| Compound | Space group | experiment | Theory | Result |
|---|---|---|---|---|
| tin selenide (SnSe) | F-43m | SnSe (Pnma): density 6.18 g/cm³ (theoretical (fully dense) density) | DFT (PBEsol) | density 4.446 g/cm³; mean distance to the nearest neighbour 2.884 Å; lattice constant a 6.659 Å; shortest distance from Sn to another atom 2.884 Å |
| GaAlPd₅Ca | I4mm | - | DFT (r2SCAN) | density 8.769 g/cm³; mean distance to the nearest neighbour 2.653 Å; lattice constant a 4.145 Å; lattice constant c 14.75 Å; mean distance from the Ca site to its 12 nearest neighbours 2.967 Å |